Simulation summary

* RbMg4P2Sb in P4/mmm, No. 123: WC calculated minimum vertical band gap 1.002 eV
* Na2Mg2PSb in P4mm: PET-MAD-S 1.6 (machine-learned potential) elastic stiffness constant C44 5.14 GPa, isotropic Poisson ratio (VRH) 0.268, isotropic aggregate VP 3.892 km s⁻¹, polycrystalline transverse sound velocity 2.191 km s⁻¹, Debye characteristic temperature from elastic data 250.9 K